Simulation summary

BeCu₃S₄ (P4̄3m, No. 215) by PBEsol+DMFT → largest lasting moment of a d shell in the paramagnet 0.012 μB, largest instantaneous moment of a d shell 0.384 μB, mass enhancement of the quasiparticles 1.004